amorphous SiO2 with 4.1 OH per 100 Å² of surface, reaction O-H* + CoCp2 → O-Co(C5H5)* + CpH (CoCp2 = bis(cyclopentadienyl)cobalt) at a full inhibitor layer of bis(dimethylamino)dimethylsilane (bound by SiMe2(NMe2)2 + H* → SiC4H12N* + C2H7N; 2.1 per nm²), lateral cell area 1.45 nm², under 10 Pa of gas | transition-state theory on HSE06-D3(BJ)//r2SCAN+rVV10 (remark: not checked against measurements; one patch of a glass that a learned potential made; the slab has a lower form; with estimated vibrations) | Arrhenius activation energy referenced to the adsorbed state at 250 °C: 2.62 eV | log10(k/s⁻¹) from the adsorbed state at 250 °C: -14.1 | log10 of the back-reaction rate constant in s⁻¹ at 250 °C: 0.3 | decadic logarithm of the reaction probability per incident molecule at 250 °C: -24.0
amorphous Si3N4 with 4.3 NH2 and 4.3 NH per nm², reaction N-H* + WF6 → N-WF5* + HF at a full inhibitor layer of acetylacetone (enol) (bound by Hacac + NH2* → C5H7O2* + NH3; 3.4 per nm²), less one molecule per cell,, 1.16 nm² cell, gas at 10 Pa | transition-state theory on rev-vdW-DF2//r2SCAN+rVV10 (remark: not checked against measurements; from a constrained structure, not a true saddle; its edge-sharing tetrahedra may be unusually reactive; one patch of a glass that a learned potential made; the slab has a lower form; with estimated vibrations) | Arrhenius activation energy referenced to the adsorbed state at 400 °C: 1.56 eV | log10(k/s⁻¹) from the adsorbed state at 400 °C: 1.0 | log10 of the back-reaction rate constant in s⁻¹ at 400 °C: 12.9 | decadic logarithm of the reaction probability per incident molecule at 400 °C: -12.8